DFT results

When an F atom (in C5HF6O2; bonded to C, and to Hf of the surface) of reacted hexafluoroacetylacetone (enol) (split into C5HF6O2 (on Hf) and H (on O)) on fluorinated monoclinic HfO2(001), with 7.6 bridging F per nm² (coverage 0.95 per nm²) is calculated with PBEsol ΔSCF on r2SCAN+rVV10 geometries (remark: its lab check passed, but had no case like this; one of several forms of this termination; the surface is metastable, as it has a lower form; other products may be lower), the binding energy Eb of the fluorine 1s level with respect to the vacuum level of the surface without adsorbates (calibrated to one measured line) is 693.92 eV.

We ran RPBE on C2H4 adsorbate on the clean (111) surface of nickel (coverage 1.20 per nm², intact) (remark: the same calculation in r2SCAN+rVV10 missed its lab check) and found that its binding energy to the surface (negative if bound) is -0.31 eV.

We ran HSE on titanium-site erbium in tetragonal lead(II) titanate (with the pure elements as reservoirs) (remark: a hybrid suits this metal reservoir poorly; the guest's 4f shell is frozen; not checked against measurements) and found that its ΔHf (EF = E_VBM + Eg/2) is 0.53 eV, its most stable charge state with the Fermi level at midgap is -1 e and its defect formation energy of the -1 charge state for EF at the valence band edge is 2.09 eV.

When the ligand transfer O* + COF2 → O-COF* + F*, which hands F to a top Si atom (originally bonded to 4 O) on a-SiO2 with free OH at 1.4 per nm² (1.45 nm² cell) is calculated with transition-state theory on rev-vdW-DF2//r2SCAN+rVV10 (remark: not checked against measurements; one patch of a glass that a learned potential made; the site is in a strained three-membered ring; the surface is metastable, as it has a lower form), the log10(rate/s⁻¹) per free site, from the gas at 1 Torr and 150 °C is -10.3, the log10(rate/s⁻¹) per free site, from the gas at 1 Torr and 250 °C is -8.2, the log10(rate/s⁻¹) per free site, from the gas at 1 Torr and 350 °C is -6.6, the log10 of the first-order rate constant in s⁻¹ for reaction of the adsorbed reactant at 150 °C is -2.7, the log10 of the first-order rate constant in s⁻¹ for reaction of the adsorbed reactant at 250 °C is 0.0 and the log10 of the first-order rate constant in s⁻¹ for reaction of the adsorbed reactant at 350 °C is 1.8.